chromium ditelluride, ultrathin sheet by hybrid DFT (HSE06) → magnetization M 0.96 μB per atom